Relaxed structures from a DFT study of these cases:
- an O vacancy with added 2 H near the interface of amorphous ZrO2 on amorphous SiO2
- an O vacancy near the interface of amorphous ZrO2 on amorphous SiO2

They can include metastable forms and reference structures, such as a clean host or a free molecule. Learned potentials proposed many of the starting structures, and made any amorphous part.

A periodic cell (H2O149Si35Zr40, charge +4), relaxed in r2SCAN:
226
Lattice="11 0 0 0 11 0 0 0 24.5741" pbc="T T T"
Si 8.036 2.338 0.239
O 7.105 3.723 0.28
Zr 3.246 10.713 0.263
O 0.75 8.626 0.42
O 1.259 3.246 0.564
Zr 4.365 7.539 0.908
O 7.051 1.221 0.964
O 9.359 2.78 1.103
Zr 10.724 4.684 1.096
O 8.874 5.778 1.141
Zr 10.768 10.231 1.227
O 6.284 7.995 1.261
O 1.561 0.234 1.403
O 9.042 8.664 1.399
Zr 7.272 10.017 1.496
O 3.922 0.808 1.949
O 9.104 0.133 2.049
O 3.306 9.134 2.001
Zr 2.243 2.143 2.106
O 0.588 5.992 2.385
O 4.18 3.269 2.472
O 3.48 6.592 2.528
Zr 5.698 1.877 2.609
Zr 7.837 4.9 2.637
O 5.831 10.711 2.918
O 7.433 2.945 3.021
O 0.237 9.053 2.97
O 0.303 1.69 3.133
Zr 9.3 1.895 3.163
O 9.771 4.192 3.194
Zr 1.761 7.66 3.253
O 1.765 3.694 3.446
O 7.631 9.15 3.367
O 5.943 5.288 3.502
Zr 9.406 8.237 3.484
Zr 3.691 10.413 3.566
Zr 3.844 4.903 3.693
O 8.267 6.461 3.932
O 2.76 1.148 4.238
Zr 0.258 5.098 4.398
O 8.284 0.583 4.481
O 5.576 1.625 4.587
O 10.927 7.165 4.649
O 2.747 8.775 4.624
O 2.171 6.005 4.704
Zr 6.727 10.148 4.862
Zr 1.097 2.101 5.064
O 9.883 2.428 5.349
Zr 6.611 6.222 5.283
O 4.706 10.242 5.278
O 6.163 8.214 5.441
O 3.745 3.755 5.464
O 9.277 9.012 5.462
O 0.228 0.227 5.616
O 4.559 6.199 5.651
O 1.126 3.95 5.925
O 7.34 4.48 6.036
Zr 4.292 1.859 6.051
O 10.044 5.378 6.176
Zr 9.226 0.469 6.252
Zr 4.226 8.336 6.269
Zr 9.988 7.439 6.516
Zr 8.958 3.722 6.736
Zr 2.717 5.206 6.655
O 2.209 1.522 6.843
O 7.353 10.697 6.779
O 8.004 6.922 7.054
Zr 1.115 10.309 7.145
O 2.946 9.692 7.307
O 0.595 8.286 7.446
O 4.761 0.469 7.512
O 5.608 2.73 7.484
O 8.448 1.889 7.591
O 3.241 6.98 7.661
O 10.147 10.512 7.949
O 5.172 8.684 8.053
Zr 6.613 0.962 8.217
O 3.166 3.807 8.164
O 1.151 5.641 8.159
O 10.992 3.018 8.322
Zr 1.821 2.293 8.767
O 8.729 4.315 8.799
Zr 7.752 6.215 8.863
O 1.494 0.206 9.036
O 5.785 5.548 9
Zr 1.75 7.4 9.13
Zr 3.814 10.53 9.062
Zr 4.952 3.679 9.174
O 9.776 6.695 9.252
Zr 10.842 4.723 9.399
Zr 4.873 7.474 9.57
O 3.703 1.702 9.689
O 5.807 10.735 9.693
O 8.29 0.362 9.787
O 7.03 7.799 9.837
O 3.181 8.719 9.784
O 6.562 2.538 9.873
Zr 10.356 10.589 9.908
O 3.298 6.229 10.235
O 0.474 8.791 10.204
Zr 8.527 2.398 10.312
O 1.354 3.612 10.543
O 10.528 1.391 10.775
Zr 7.141 9.702 10.805
O 0.798 6.215 10.852
O 9.162 9.245 10.984
O 9.774 3.953 11.142
Zr 10.188 7.518 11.065
O 4.115 3.815 11.177
O 8.231 5.887 11.304
O 5.236 8.566 11.385
H 8.76 5.026 11.467
O 3.8 10.77 11.47
Zr 4.089 1.815 11.75
Zr 2.587 5.128 11.715
H 7.52 5.95 11.957
Zr 0.121 2.784 12.189
O 8.19 2.18 12.262
Si 4.203 9.438 12.303
O 7.221 10.771 12.406
O 2.232 2.01 12.536
O 5.643 1.803 12.918
O 2.906 8.691 12.944
Si 7.153 1.226 13.105
O 9.895 7.192 13.178
O 0.964 4.366 13.323
O 3.454 5.964 13.283
O 7.382 8.196 13.323
O 5.106 9.804 13.621
O 0.172 1.729 13.885
Si 1.743 1.411 14.022
O 2.068 10.865 14.007
Si 8.453 7.296 14.109
Si 6.139 8.777 14.315
Si 2.252 9.313 14.304
O 7.818 5.864 14.433
O 0.764 8.701 14.437
O 9.656 4.107 14.497
Si 4.335 6.106 14.637
O 5.355 7.396 14.619
O 7.539 1.056 14.663
Si 10.769 7.512 14.661
Si 0.225 4.561 14.797
O 5.106 4.68 14.792
O 2.653 2.197 15.065
O 0.432 6.152 15.1
Si 8.404 4.664 15.41
O 9.34 7.886 15.352
O 7.018 9.557 15.425
O 3.096 9.118 15.643
Si 7.695 -0.001 15.88
O 7.185 3.736 15.915
O 3.484 6.288 16.01
O 0.678 3.824 16.131
Si 5.565 3.882 16.142
O 4.879 2.42 16.333
O 9.245 10.995 16.368
Si 3.342 1.951 16.527
O 9.16 5.287 16.674
O 3.035 0.424 16.906
O 0.324 1.396 17.13
Si 3.368 9.862 17.07
O 6.917 0.41 17.228
Si 0.908 2.891 17.443
O 5.056 4.755 17.424
O 4.904 9.86 17.449
Si 4.188 6.141 17.477
O 2.521 2.84 17.604
Si 9.971 0.664 17.669
O 5.266 7.311 17.751
Si 8.949 5.7 18.223
O 2.545 9.048 18.177
Si 6.176 10.396 18.238
O 7.626 6.552 18.341
O 9.138 1.84 18.45
O 3.059 6.402 18.61
O 7.012 9.061 18.635
O 10.221 6.578 18.655
O 0.188 3.423 18.793
Si 6.478 7.541 18.797
O 10.245 10.526 18.786
O 8.751 4.37 19.103
Si 9.685 3.086 19.346
Si 2.647 7.85 19.271
O 5.883 0.203 19.599
O 1.2 7.729 19.904
Si 10.69 7.249 20.041
O 6.037 7.185 20.322
Si 9.79 10.162 20.303
O 3.691 8.286 20.446
O 9.805 8.551 20.446
O 8.311 10.713 20.652
Si 6.886 0.453 20.837
O 9.603 2.784 20.949
O 7.102 2.038 21.026
O 10.566 6.116 21.21
Si 4.798 7.485 21.322
O 10.841 10.869 21.334
Si 8.264 2.777 21.864
O 4.084 6.144 21.889
O 6.152 10.902 22.17
O 7.77 4.252 22.317
O 5.397 8.392 22.559
O 1.157 7.468 22.691
Si 0.407 0.308 22.766
O 0.995 1.836 22.784
Si 10.804 6.525 22.754
O 2.622 4.043 22.959
O 5.208 4.099 23.08
Si 3.9 5.066 23.094
O 1.707 10.26 23.121
O 9.545 7.397 23.246
Si 6.067 9.714 23.223
O 8.446 1.984 23.292
Si 6.689 4.58 23.479
Si 1.988 2.749 23.695
Si 1.621 8.641 23.656
O 10.982 5.325 23.835
O 6.736 6.128 23.854
O 10.418 0.026 23.995
O 7.497 9.387 23.951
O 3.187 8.619 24.089
O 3.083 1.727 24.342
O 3.863 5.9 24.483
Zr 8.11 7.412 24.527
O 5.235 10.217 24.557

A periodic cell (H2O149Si35Zr40, charge +2), relaxed in r2SCAN:
226
Lattice="11 0 0 0 11 0 0 0 24.5741" pbc="T T T"
Zr 8.082 7.344 0.098
Si 8.063 2.318 0.211
O 7.075 3.633 0.169
Zr 3.251 10.717 0.266
O 0.766 8.618 0.477
O 1.243 3.26 0.588
O 7.087 1.182 0.926
Zr 4.358 7.558 0.925
O 9.383 2.756 1.084
Zr 10.661 4.668 1.169
O 8.777 5.722 1.317
O 6.281 7.995 1.286
Zr 10.778 10.226 1.273
O 1.561 0.248 1.388
O 9.059 8.659 1.471
Zr 7.316 10.031 1.52
O 3.937 0.833 1.919
O 3.354 9.192 1.971
O 9.124 0.143 2.071
Zr 2.248 2.151 2.124
O 4.196 3.302 2.447
O 0.592 5.979 2.403
O 3.459 6.637 2.52
Zr 5.716 1.901 2.561
O 7.447 2.931 2.947
O 5.85 10.743 2.899
Zr 7.848 4.926 2.975
O 0.269 9.102 3.031
O 0.319 1.685 3.134
Zr 9.332 1.914 3.176
O 9.832 4.159 3.26
Zr 1.746 7.668 3.308
O 7.659 9.224 3.414
O 1.776 3.693 3.463
O 5.915 5.401 3.518
Zr 9.438 8.314 3.624
Zr 3.72 10.453 3.562
Zr 3.892 4.934 3.672
O 8.306 6.609 4.073
O 2.766 1.175 4.18
Zr 0.322 5.111 4.438
O 8.335 0.629 4.502
O 5.597 1.656 4.546
O 2.802 8.805 4.606
O 2.241 6.031 4.71
O 10.98 7.167 4.682
Zr 6.74 10.241 4.876
Zr 1.139 2.129 5.081
O 4.724 10.311 5.282
O 9.949 2.467 5.394
O 3.84 3.836 5.432
O 7.565 4.394 5.393
O 6.201 8.296 5.44
Zr 6.653 6.315 5.452
O 0.274 0.253 5.628
O 9.299 9.01 5.588
O 4.629 6.267 5.767
O 1.226 3.978 5.943
Zr 4.376 1.963 6.067
O 10.121 5.346 6.214
Zr 9.274 0.507 6.287
Zr 4.26 8.411 6.284
Zr 8.895 3.78 6.664
Zr 2.787 5.27 6.683
Zr 9.962 7.368 6.662
O 2.31 1.607 6.79
O 7.386 10.742 6.787
O 7.919 6.644 7.091
Zr 1.131 10.276 7.138
O 0.725 8.282 7.299
O 3.007 9.79 7.284
O 5.766 2.835 7.424
O 4.812 0.581 7.529
O 8.482 1.937 7.568
O 3.293 7.059 7.683
O 10.172 10.525 7.937
O 5.224 8.774 8.043
O 3.292 3.829 8.114
Zr 6.667 1.007 8.239
O 1.267 5.618 8.174
O 0.035 3.021 8.373
Zr 1.868 2.36 8.711
O 8.768 4.302 8.767
O 9.943 6.925 8.789
O 1.546 0.28 8.989
O 5.799 5.601 9.016
Zr 1.746 7.446 9.095
Zr 3.834 10.589 9.056
Zr 5.046 3.745 9.159
Zr 7.906 6.193 9.17
Zr 10.813 4.794 9.391
Zr 4.914 7.522 9.529
O 3.738 1.757 9.69
O 5.825 10.778 9.71
O 8.307 0.4 9.784
O 3.201 8.777 9.754
O 6.577 2.527 9.868
O 7.064 7.864 9.879
Zr 10.384 10.605 9.902
O 0.483 8.856 10.018
O 3.327 6.306 10.251
Zr 8.565 2.459 10.356
O 1.45 3.66 10.542
O 10.546 1.383 10.811
O 0.791 6.255 10.798
Zr 7.178 9.747 10.806
Zr 10.141 7.501 10.935
O 9.203 9.3 11.011
O 9.853 3.908 11.131
O 4.207 3.889 11.185
O 7.362 5.01 11.256
O 5.237 8.603 11.371
O 3.811 10.817 11.483
Zr 4.139 1.863 11.716
H 6.536 4.816 11.726
Zr 2.615 5.179 11.667
H 8.093 4.837 11.868
Zr 0.22 2.808 12.117
O 8.178 2.202 12.293
Si 4.201 9.463 12.28
O 7.214 10.776 12.449
O 2.309 2.022 12.545
O 5.653 1.832 12.95
O 2.895 8.71 12.905
Si 7.157 1.237 13.124
O 9.823 7.094 13.069
O 0.977 4.39 13.324
O 3.461 5.974 13.296
O 7.322 8.174 13.276
O 5.075 9.795 13.634
O 0.208 1.776 13.857
Si 1.762 1.422 14.003
Si 8.398 7.236 13.998
O 2.032 10.864 14.014
O 0.715 8.671 14.305
Si 6.123 8.767 14.296
Si 2.203 9.302 14.253
O 7.775 5.817 14.403
O 9.645 4.096 14.533
Si 10.711 7.484 14.529
Si 4.328 6.103 14.648
O 7.541 1.066 14.69
O 5.346 7.394 14.664
Si 0.219 4.562 14.773
O 5.099 4.671 14.815
O 2.663 2.179 15.078
O 0.383 6.162 15.068
O 9.29 7.874 15.222
Si 8.391 4.67 15.416
O 7.01 9.546 15.403
O 3 9.092 15.629
O 7.182 3.736 15.95
Si 7.684 10.976 15.874
O 3.476 6.269 16.028
O 0.694 3.853 16.126
Si 5.559 3.866 16.158
O 4.88 2.4 16.356
O 9.232 10.951 16.379
Si 3.34 1.927 16.533
O 9.126 5.339 16.672
O 3.027 0.4 16.918
Si 3.331 9.827 17.048
O 0.309 1.399 17.086
O 6.896 0.374 17.224
Si 0.903 2.889 17.412
O 5.039 4.727 17.446
O 4.875 9.816 17.422
Si 4.179 6.117 17.49
Si 9.976 0.648 17.65
O 2.512 2.816 17.607
O 5.269 7.274 17.764
Si 8.948 5.696 18.234
O 2.522 9.018 18.176
Si 6.139 10.366 18.226
O 9.129 1.819 18.419
O 7.638 6.554 18.411
O 3.058 6.385 18.628
O 6.975 9.041 18.648
O 10.232 6.542 18.696
O 0.177 3.405 18.768
Si 6.46 7.518 18.827
O 10.299 10.539 18.785
O 8.738 4.34 19.07
Si 9.676 3.063 19.317
Si 2.64 7.834 19.283
O 5.856 0.178 19.59
O 1.207 7.685 19.944
Si 10.685 7.23 20.081
O 6.007 7.158 20.343
Si 9.811 10.168 20.294
O 3.692 8.3 20.439
O 9.821 8.558 20.435
O 8.317 10.704 20.582
Si 6.887 0.419 20.814
O 9.601 2.756 20.913
O 7.102 2.001 21.012
O 10.51 6.13 21.27
Si 4.771 7.485 21.343
O 10.825 10.878 21.354
Si 8.269 2.749 21.844
O 4.011 6.166 21.893
O 6.202 10.841 22.154
O 7.752 4.226 22.251
O 5.39 8.372 22.573
O 1.093 7.467 22.74
Si 0.382 0.301 22.802
O 0.96 1.835 22.819
Si 10.728 6.538 22.825
O 2.589 4.056 22.978
O 5.186 4.124 23.011
Si 3.874 5.076 23.101
O 1.682 10.249 23.136
Si 6.092 9.681 23.242
O 8.503 1.963 23.26
O 9.482 7.416 23.324
Si 6.682 4.552 23.433
Si 1.959 2.758 23.723
Si 1.601 8.635 23.692
O 6.769 6.094 23.833
O 10.886 5.327 23.894
O 7.5 9.34 23.991
O 10.396 10.99 24.02
O 3.175 8.607 24.08
O 3.074 1.738 24.327
O 3.879 5.902 24.49
O 5.227 10.219 24.529

A periodic cell (H2O149Si35Zr40, charge +2), relaxed in r2SCAN:
226
Lattice="11 0 0 0 11 0 0 0 24.5741" pbc="T T T"
Zr 8.058 7.373 0.047
O 7.055 3.697 0.136
Si 8.036 2.384 0.205
Zr 3.278 10.734 0.243
O 1.239 3.276 0.546
O 0.788 8.639 0.453
O 7.079 1.241 0.928
Zr 4.368 7.55 0.9
O 9.35 2.809 1.095
Zr 10.655 4.659 1.113
Zr 10.79 10.284 1.2
O 1.568 0.273 1.299
O 6.277 8.022 1.254
O 8.758 5.822 1.372
O 9.052 8.719 1.362
Zr 7.272 10.075 1.469
O 3.961 0.832 1.895
O 9.114 0.141 2.021
O 3.33 9.192 1.95
Zr 2.265 2.139 2.083
O 0.64 5.941 2.301
O 4.214 3.305 2.455
O 3.471 6.65 2.497
Zr 5.704 1.916 2.673
O 0.244 9.136 2.944
O 5.835 10.768 2.925
O 7.422 2.989 2.976
Zr 7.874 4.972 3.022
O 0.293 1.688 3.058
Zr 9.313 1.91 3.133
O 9.827 4.175 3.227
Zr 1.726 7.687 3.209
O 7.587 9.166 3.315
O 1.816 3.678 3.428
Zr 9.391 8.313 3.39
Zr 3.698 10.446 3.548
O 5.921 5.443 3.551
Zr 3.851 4.945 3.652
O 2.622 1.075 4.013
O 8.331 6.637 4.216
Zr 0.384 5.061 4.343
O 8.226 0.613 4.419
O 10.944 7.164 4.483
O 2.714 8.786 4.579
O 5.458 1.67 4.651
O 2.211 6.019 4.658
Zr 6.7 10.147 4.861
Zr 1.151 2.028 5.062
O 9.995 2.351 5.257
O 9.285 9.099 5.347
O 4.688 10.208 5.27
O 3.901 3.868 5.418
O 7.535 4.388 5.447
O 6.162 8.219 5.45
Zr 6.519 6.244 5.468
O 0.32 0.178 5.728
O 4.509 6.286 5.711
O 1.247 3.911 5.887
O 10.136 5.3 6.027
Zr 9.238 0.387 6.154
Zr 9.764 7.301 6.227
Zr 4.151 8.374 6.233
Zr 4.484 2.123 6.332
Zr 8.967 3.658 6.555
O 2.454 1.628 6.717
Zr 2.752 5.159 6.683
O 7.337 10.627 6.765
O 7.946 6.703 7.058
Zr 0.895 10.013 7.216
O 8.399 1.842 7.287
O 0.256 7.989 7.448
O 2.845 9.725 7.355
O 3.006 7.053 7.512
O 4.904 0.512 7.615
O 5.931 2.805 7.678
O 9.899 10.357 7.879
O 5.075 8.636 8.042
O 3.392 3.693 8.076
O 0.04 2.889 8.217
O 1.192 5.457 8.197
Zr 6.803 0.883 8.317
O 5.583 5.701 8.449
O 8.87 4.358 8.489
Zr 1.872 2.178 8.641
O 1.117 0.24 8.824
H 10.004 7.337 8.778
Zr 7.565 5.947 8.951
Zr 1.72 7.28 9.088
Zr 3.969 10.389 9.052
Zr 5.106 3.798 9.324
Zr 10.804 4.507 9.351
O 9.641 6.665 9.395
Zr 4.825 7.389 9.57
O 3.449 1.361 9.686
O 6.034 10.371 9.701
O 8.45 0.988 9.782
O 3.134 8.62 9.778
Zr 10.176 10.727 9.86
O 6.915 7.5 10.016
O 0.42 8.79 10.002
O 3.309 6.077 10.125
O 5.992 2.097 10.221
O 6.927 4.473 10.258
O 1.36 3.478 10.48
Zr 7.966 2.761 10.768
O 0.782 6.134 10.756
O 9.055 9.218 10.826
O 9.775 3.722 11.045
O 4.026 3.724 11.138
Zr 7.043 9.36 11.141
O 10.888 0.937 11.208
Zr 10.364 7.608 11.196
O 5.072 8.337 11.512
O 3.87 10.626 11.527
Zr 4.184 1.7 11.645
Zr 2.511 5.01 11.666
Zr 0.189 2.622 12.124
O 7.263 10.922 12.286
Si 4.204 9.349 12.444
O 2.358 1.955 12.579
O 7.929 2.389 12.668
H 1.551 8.087 12.815
O 0.585 7.835 12.903
O 5.457 1.638 13.131
O 7.322 8.257 13.131
O 0.991 4.361 13.223
O 3.41 5.963 13.172
Si 7.005 1.18 13.265
O 2.921 8.732 13.28
Si 8.575 7.153 13.387
O 5.234 9.738 13.653
O 0.293 1.853 13.98
Si 1.849 1.47 14.078
O 7.832 5.975 14.258
Si 6.224 8.636 14.328
O 2.051 10.899 14.254
O 9.646 4.168 14.447
Si 4.292 6.071 14.524
O 5.388 7.284 14.528
Si 0.109 7.644 14.529
O 9.544 7.97 14.506
Si 0.222 4.572 14.68
O 4.992 4.621 14.73
Si 2.411 9.425 14.708
O 7.448 0.845 14.763
O 0.419 6.156 14.969
O 2.772 2.235 15.13
O 1.078 8.691 15.245
Si 8.394 4.836 15.273
O 7.089 9.319 15.509
O 7.189 3.89 15.827
O 3.454 6.379 15.893
O 3.519 9.358 15.856
O 0.677 3.861 16.042
Si 7.657 10.804 15.962
Si 5.581 3.971 16.104
O 4.953 2.516 16.462
O 9.194 10.913 16.475
Si 3.409 2.063 16.611
O 9.098 5.498 16.564
O 3.147 0.566 17.123
O 0.312 1.43 17.094
O 6.755 0.257 17.21
O 5.068 4.913 17.337
Si 4.203 6.297 17.345
Si 3.397 10.005 17.349
Si 0.893 2.949 17.359
O 2.497 2.962 17.604
O 5.319 7.447 17.579
Si 9.997 0.659 17.681
Si 8.891 5.733 18.142
O 2.329 9.147 18.196
O 4.73 9.88 18.173
O 7.566 6.551 18.391
Si 6.192 10.415 18.448
O 9.148 1.807 18.481
O 3.105 6.56 18.504
O 0.153 3.492 18.694
O 10.15 6.579 18.668
O 7.057 9.076 18.749
Si 6.429 7.577 18.758
O 10.332 10.539 18.798
O 8.692 4.344 18.931
Si 2.567 7.918 19.246
Si 9.678 3.127 19.277
O 6.077 0.364 19.716
O 1.17 7.602 19.908
Si 10.634 7.227 20.054
O 5.855 7.177 20.221
Si 9.889 10.188 20.318
O 3.569 8.381 20.447
O 9.832 8.581 20.456
O 8.456 10.799 20.743
O 9.686 2.933 20.899
Si 7.056 0.568 20.955
O 7.224 2.155 21.081
O 10.466 6.131 21.247
Si 4.698 7.568 21.281
O 10.99 10.874 21.296
Si 8.394 2.915 21.877
O 3.978 6.26 21.907
O 6.299 0.013 22.266
O 7.845 4.379 22.289
O 5.4 8.508 22.433
O 1.083 7.477 22.72
Si 0.462 0.316 22.761
O 1.022 1.85 22.781
Si 10.71 6.557 22.789
O 2.612 4.083 22.947
O 5.214 4.185 22.904
Si 3.887 5.115 23.063
O 1.745 10.257 23.131
Si 6.108 9.743 23.208
O 8.596 2.091 23.278
O 9.47 7.438 23.293
Si 6.682 4.622 23.402
Si 1.994 2.786 23.699
Si 1.628 8.634 23.67
O 6.698 6.163 23.82
O 10.421 0.005 23.933
O 10.843 5.333 23.851
O 7.501 9.355 23.955
O 3.205 8.588 24.053
O 3.107 1.776 24.324
O 3.898 5.881 24.487
O 5.255 10.224 24.53

A periodic cell (H2O149Si35Zr40, charge +2), relaxed in r2SCAN:
226
Lattice="11 0 0 0 11 0 0 0 24.5741" pbc="T T T"
Zr 8.021 7.401 0.015
O 7.03 3.722 0.059
Si 7.988 2.403 0.163
Zr 3.244 10.787 0.244
O 1.184 3.308 0.542
O 0.738 8.689 0.46
O 7.039 1.288 0.941
Zr 4.313 7.59 0.898
O 9.299 2.838 1.06
Zr 10.608 4.696 1.119
O 6.226 8.023 1.205
Zr 10.748 10.341 1.205
O 1.537 0.319 1.3
O 9.01 8.763 1.349
O 8.701 5.896 1.412
Zr 7.232 10.119 1.466
O 3.931 0.892 1.898
O 9.06 0.172 2.026
O 3.297 9.247 1.965
Zr 2.224 2.186 2.081
O 0.618 5.97 2.298
O 4.177 3.37 2.49
O 3.425 6.696 2.509
Zr 5.665 1.972 2.71
O 0.193 9.187 2.946
O 0.227 1.728 3.034
O 7.373 3.068 2.984
O 5.798 10.817 2.951
Zr 9.253 1.963 3.112
Zr 7.84 5.051 3.072
O 9.785 4.223 3.218
Zr 1.673 7.741 3.216
O 7.506 9.165 3.295
O 1.742 3.694 3.448
Zr 9.332 8.35 3.366
Zr 3.676 10.499 3.549
O 5.898 5.494 3.632
Zr 3.85 5.024 3.683
O 2.564 1.105 4.003
Zr 0.347 5.103 4.343
O 8.295 6.686 4.293
O 8.157 0.667 4.403
O 10.895 7.209 4.442
O 2.671 8.836 4.597
O 5.38 1.726 4.678
O 2.162 6.067 4.682
Zr 6.678 10.152 4.876
Zr 1.106 2.089 5.035
O 9.934 2.429 5.259
O 9.195 9.16 5.316
O 4.664 10.23 5.282
O 3.84 3.896 5.432
O 7.524 4.433 5.517
O 6.14 8.232 5.523
O 0.223 0.253 5.636
Zr 6.487 6.248 5.602
O 4.446 6.327 5.67
O 1.198 3.948 5.902
O 10.12 5.372 6.035
Zr 9.151 0.48 6.146
Zr 9.74 7.379 6.201
Zr 4.119 8.412 6.225
Zr 4.428 2.165 6.383
Zr 8.981 3.73 6.606
O 2.373 1.618 6.73
Zr 2.724 5.183 6.676
O 7.275 10.722 6.775
O 8.002 6.781 7.114
Zr 0.863 10.163 7.133
O 8.342 1.931 7.307
O 0.314 8.118 7.3
O 2.76 9.665 7.42
O 3.146 7.023 7.617
O 4.83 0.547 7.673
O 5.848 2.873 7.709
O 9.879 10.428 7.835
O 5.046 8.772 8.038
O 3.345 3.706 8.079
O 1.143 5.579 8.134
O 0.043 2.987 8.261
O 5.715 5.763 8.274
Zr 6.73 0.993 8.362
O 8.87 4.399 8.581
Zr 1.862 2.23 8.675
O 1.073 0.306 8.804
Zr 1.602 7.451 8.896
Zr 7.623 6.032 9.008
H 9.883 7.517 9.025
Zr 3.911 10.374 9.089
Zr 5.045 3.955 9.409
Zr 10.844 4.606 9.396
Zr 4.795 7.361 9.439
O 9.663 6.715 9.53
O 3.394 1.349 9.733
O 8.437 1.081 9.772
O 3.082 8.518 9.799
O 5.968 10.471 9.826
Zr 10.201 10.828 9.813
O 0.28 8.883 9.891
O 6.939 7.672 9.954
O 3.698 5.772 10.098
O 5.999 2.211 10.192
O 6.863 4.619 10.311
O 1.384 3.571 10.507
Zr 7.979 2.887 10.717
O 1 6.271 10.671
O 10.903 1.05 11.142
O 9.801 3.84 11.083
Zr 6.826 9.336 11.235
O 9.14 9.394 11.164
O 4.024 3.637 11.272
Zr 10.604 7.643 11.377
O 4.99 8.227 11.421
O 3.783 10.534 11.496
Zr 4.163 1.637 11.667
Zr 2.616 5.062 11.692
H 8.959 9.999 11.938
Zr 0.199 2.706 12.149
O 7.592 10.854 12.347
Si 4.136 9.241 12.392
O 2.351 1.891 12.624
O 7.98 2.404 12.595
O 5.569 1.461 13.018
O 0.57 7.681 13.014
O 7.392 8.128 13.065
Si 7.145 1.146 13.22
O 3.483 5.954 13.229
O 1.016 4.38 13.271
Si 8.639 7.018 13.348
O 3.003 8.651 13.347
O 5.43 9.663 13.345
O 0.247 1.884 13.974
O 1.671 10.711 13.99
Si 1.747 1.305 14.052
O 7.817 5.825 14.129
Si 6.323 8.605 14.24
O 5.438 7.32 14.543
O 9.68 4.151 14.589
Si 4.368 6.083 14.577
Si 0.113 7.526 14.58
O 9.514 7.788 14.562
Si 2.265 9.369 14.623
O 7.535 0.913 14.76
Si 0.268 4.525 14.76
O 5.057 4.624 14.752
O 0.457 6.076 15.147
O 2.747 1.766 15.205
Si 8.371 4.833 15.294
O 1.051 8.587 15.337
O 7.151 9.368 15.382
O 3.402 9.621 15.722
O 7.223 3.819 15.839
Si 7.755 10.814 15.909
O 3.611 6.394 15.99
O 0.742 3.734 16.07
Si 5.614 3.872 16.088
O 4.998 2.39 16.298
O 9.304 10.852 16.394
Si 3.495 1.906 16.636
O 8.863 5.7 16.57
O 0.449 1.288 17.094
O 6.893 0.183 17.213
Si 3.489 9.952 17.303
Si 1.002 2.819 17.372
O 5.047 4.691 17.379
Si 4.377 6.176 17.423
O 3.412 0.538 17.465
O 2.609 2.903 17.548
Si 10.104 0.536 17.64
O 5.682 7.108 17.629
O 4.93 9.541 17.827
Si 8.986 5.684 18.176
O 2.443 9.087 18.165
Si 6.273 10.226 18.341
O 9.251 1.667 18.448
O 10.347 6.431 18.617
O 3.329 6.56 18.589
O 0.293 3.3 18.747
O 8.846 4.182 18.717
O 7.207 8.954 18.709
O 10.393 10.407 18.759
O 7.83 6.45 18.945
Si 6.614 7.453 18.905
Si 9.771 2.992 19.236
Si 2.675 7.902 19.256
O 6.004 0.113 19.646
O 1.28 7.526 19.892
Si 10.742 7.142 20.011
O 5.879 7.234 20.327
Si 9.901 10.098 20.275
O 9.922 8.491 20.407
O 3.611 8.457 20.474
O 8.429 10.659 20.653
Si 7.02 0.426 20.846
O 7.213 2.016 20.932
O 9.652 2.862 20.858
O 10.524 6.093 21.243
Si 4.686 7.606 21.337
O 10.928 10.862 21.29
Si 8.318 2.822 21.784
O 3.914 6.301 21.91
O 7.74 4.287 22.144
O 6.274 10.966 22.202
O 5.35 8.495 22.545
Si 0.41 0.343 22.742
O 1.048 7.523 22.728
O 0.974 1.879 22.764
Si 10.682 6.59 22.774
O 5.156 4.214 22.871
O 2.554 4.128 22.955
Si 3.841 5.148 23.058
O 1.7 10.301 23.128
O 8.502 2.055 23.226
O 9.43 7.474 23.244
Si 6.075 9.77 23.228
Si 6.655 4.617 23.307
Si 1.936 2.821 23.69
O 6.755 6.16 23.704
Si 1.579 8.686 23.677
O 10.382 0.049 23.932
O 10.788 5.391 23.872
O 7.475 9.403 23.971
O 3.153 8.646 24.071
O 3.059 1.821 24.319
O 3.89 5.914 24.484
O 5.231 10.3 24.536
